formula  case  functional  remark  spin density integrated over the atom's Voronoi cell [electrons]  site-projected net spin of s character (PAW sphere) [electrons]  local p-channel spin population (PAW-sphere projection) [electrons]  d-orbital spin population in the atom's PAW sphere [electrons]
elemental silicon (Si)  Reᵢ, charge -1, spin 1, about Td symmetry, nucleus: Si with 4 Si at 2.31 to 2.35 Å, 4.76 Å from the atom with the most spin, mean of 4 alike  hybrid DFT (HSE06)  sensitive to the k-mesh  0.013  -0.002  -0.006  0.004